Na₂PdS₂ in No. 36 by DFT-r2SCAN => Na phonon band center 150 cm^-1, Pd phonon band center 153 cm^-1, S phonon band center 234 cm^-1
MgSiF6 in R-3 by DFT-r2SCAN => Mg phonon band center 342 cm^-1, Si phonon band center 574 cm^-1, F phonon band center 369 cm^-1